Computed values

Cu in place of one Pt atom 4.0 Å below the Si-terminated PtSi(011) surface (axes b < a < c) was studied in rev-vdW-DF2, where its height of Cu above the clean surface's top atoms equals -3.91 Å, its displacement of Cu from the lattice site equals 0.12 Å, its distance from Cu to the nearest Si equals 2.43 Å, its distance from Cu to the nearest Pt equals 2.76 Å, its Bader charge of Cu equals 0.02 e and its largest displacement of a host atom equals 0.11 Å.

Within rev-vdW-DF2, substitutional Cu at a lattice site 2.2 Å below the stepped Rh(211) surface is found to have a height of Cu above the clean surface's top atoms of -2.29 Å, a displacement of Cu from the lattice site of 0.06 Å, a distance from Cu to the nearest Rh of 2.61 Å, a Bader charge of Cu of 0.23 e and a largest displacement of a host atom of 0.05 Å.

Within rev-vdW-DF2, substitutional Cu on the Si site 2.3 Å below the Mo/Si-terminated (110) surface of tetragonal MoSi2 is found to have a height of Cu above the clean surface's top atoms of -2.25 Å, a displacement of Cu from the lattice site of 0.05 Å, a distance from Cu to the nearest Si of 2.42 Å, a distance from Cu to the nearest Mo of 2.67 Å, a Bader charge of Cu of -0.20 e and a largest displacement of a host atom of 0.18 Å.

Within rev-vdW-DF2, Cu-substituted CoAl(110) (one Al replaced in the terminating Al/Co plane) is found to have a height of Cu above the clean surface's top atoms of -0.06 Å, a displacement of Cu from the lattice site of 0.06 Å, a distance from Cu to the nearest Co of 2.47 Å, a distance from Cu to the nearest Al of 2.78 Å, a Bader charge of Cu of -0.16 e and a largest displacement of a host atom of 0.06 Å.

Within rev-vdW-DF2, Cu in place of one Al atom in the top plane of the Al-terminated Al3Ta(110) surface is found to have a height of Cu above the clean surface's top atoms of -0.14 Å, a displacement of Cu from the lattice site of 0.14 Å, a distance from Cu to the nearest Al of 2.45 Å, a distance from Cu to the nearest Ta of 2.82 Å, a Bader charge of Cu of -0.94 e and a largest displacement of a host atom of 0.12 Å.

Mo(110) with one Mo atom 2.1 Å below the surface replaced by Cu was studied in rev-vdW-DF2, where its height of Cu above the clean surface's top atoms equals -2.18 Å, its displacement of Cu from the lattice site equals 0.05 Å, its distance from Cu to the nearest Mo equals 2.72 Å, its Bader charge of Cu equals -0.31 e and its largest displacement of a host atom equals 0.13 Å.

Within rev-vdW-DF2, Cu substituting for one Ir atom at a depth of 2.3 Å in Al/Ir-terminated IrAl(110) is found to have a height of Cu above the clean surface's top atoms of -2.25 Å, a displacement of Cu from the lattice site of 0.09 Å, a distance from Cu to the nearest Al of 2.60 Å, a distance from Cu to the nearest Ir of 2.90 Å, a Bader charge of Cu of -0.44 e and a largest displacement of a host atom of 0.08 Å.

Within rev-vdW-DF2, Cu_Si in ZrSi2(021) (Si termination, depth 5.3 Å) (axes c < a < b) is found to have a height of Cu above the clean surface's top atoms of -5.33 Å, a displacement of Cu from the lattice site of 0.04 Å, a distance from Cu to the nearest Si of 2.53 Å, a distance from Cu to the nearest Zr of 2.85 Å, a Bader charge of Cu of -0.37 e and a largest displacement of a host atom of 0.11 Å.